When Nb-substituted α-Ga2O3 (R-3c) ([Nb] = 2.6×10²¹ cm⁻³, 6.25% of Ga sites) (neutral dopants on a regular lattice, r2SCAN cell of the dopant-free crystal, SOC off) is calculated with HSE06 on r²SCAN geometries (remark: not checked against measurements), the band center of the lowest minority-spin Nb d-derived CB state above the valence-band maximum is 7.09 eV, the minimum energy of the lowest spin-minority Nb d level in the CB, measured from the valence band maximum is 7.01 eV, the top of the lowest Nb d level in the minority-spin channel of the conduction band above the valence band maximum is 7.16 eV, the electron filling of the lowest spin-minority Nb d-derived level in the conduction band is 0.0 % and the localisation on the Nb atom of the lowest minority-spin Nb d band in the conduction band is 77 %.